rhombohedral Cs3WO3F3 in R3, #146 was studied in MGGAC, where its calculated band gap equals 5.24 eV.

tetragonal Cd2GeSe4 in I-42m, #121 ((001) in-plane biaxial strain of +0.8%) was studied in GGA-PBEsol, where its static dielectric constant equals 10.6.

Within PET-OMat-S (machine-learned potential), rhombohedral LaAuPdIn in R3m, #160 is found to have a formation energy of -0.73 eV per atom.

Within r²SCAN, trigonal La2Au in P-3m1, #164 is found to have a formation energy of -0.43 eV per atom.

Na3HF2 in P-3m1 was studied in r²SCAN, where its formation energy equals -2.06 eV per atom.

monoclinic HfZrSe2Te2 in C2/m, #12 ((100) in-plane biaxial strain of -0.8%) was studied in r2SCAN+D3(BJ), where its lowest optical phonon at the zone centre (negative if imaginary) equals 62.08 cm⁻¹.

Within r²SCAN, BaCaBiTaO6 in R3 is found to have a volume of 15.0 Å³ per atom.

Li2CdSnTe4 in I-42m was studied in HSE, where its volume equals 32.9 Å³ per atom.

RbKNa2S2 in P4mm was studied in MS0, where its energy of mixing from KNaS and RbNaS in the P4/nmm structure equals 4.838 meV/atom.

Zr3Au3Cu2 in P-62m was studied in PET-OMAD-S (machine-learned potential), where its elastic constant C44 equals 69.01 GPa, its Poisson's ratio (Hill average) equals 0.315, its longitudinal speed of sound in a polycrystal equals 4.254 km/s, its transverse speed of sound in a polycrystal equals 2.213 km/s and its elastic Debye temperature equals 284.3 K.

SrMgAu2In2 in P-3m1 was studied in GGA-PBEsol, where its formation energy equals -0.53 eV per atom.

SrN3Br in P21/m (on the lattice of SrN3Cl) was studied in HSE, where its calculated smallest direct gap equals 5.073 eV.